Calculated properties

TaRhGe (space group No. 62); r2SCAN meta-GGA (remark: without LO-TO splitting); top optical phonon: 289 cm-1
CuHg2BSe4 (space group I-4); r2SCAN + SOC (remark: The undoped crystal's own electrons and holes change the coefficient by 10 μV/K or more up to 10¹⁹ per cm³ at 300 K, up to 10²⁰ at 600 K and up to 10²⁰ at 900 K, and the second set's often at heavier doping and lower temperature too. Those values, of which some even have their sign reversed, hang on the gap, and on giving electrons and holes the same relaxation time. r2SCAN usually makes a gap too narrow); undoped Seebeck coefficient with scattering by density of states (300 K): -37 μV/K; undoped Seebeck coefficient with scattering by density of states (600 K): -25 μV/K; undoped Seebeck coefficient with scattering by density of states (900 K): -19 μV/K